intermetallic IrAgCd₄Al₂ in R3m, under 20 GPa by DFT-PBEsol → N(E) within ~0.2 eV of EF 0.248 states/eV per atom
intermetallic MnFeCoGa in F-43m by optB88-vdW → N(E) within ~0.2 eV of EF 1.032 states/eV per atom, average electron speed at the Fermi level 1.071 10⁵ m/s, spin polarization around the Fermi energy 90.18 %, largest on-site spin moment 2.477 Bohr magnetons